Computed values

We ran r²SCAN+rVV10 on Y3Bi2Te [Immm] and found that its crystal density is 7.39 g cm⁻³, its energy above the convex hull of competing phases is 0 meV/atom, its atomization energy per atom is 4.74 eV/atom and its D(EF) is 0.32 per eV per atom.
When Mg6Cu2In [Immm] is calculated with r2SCAN, the crystal density is 3.63 g cm⁻³, the energy above the convex hull of competing phases is 22 meV/atom, the atomization energy per atom is 2.36 eV/atom and the D(EF) is 0.31 per eV per atom.
When MgWO4 (P2/c) is measured, the density is 6.89 g/cm³. We ran r²SCAN+rVV10 on wolframite-type MgWO4 [P2/c] and found that its crystal density is 6.98 g cm⁻³, its energy above the convex hull of competing phases is -110 meV/atom and its atomization energy per atom is 6.28 eV/atom.
We ran r²SCAN+rVV10 on RbAuI3 [C2/m] and found that its crystal density is 5.54 g cm⁻³, its energy above the convex hull of competing phases is -10 meV/atom and its atomization energy per atom is 2.55 eV/atom.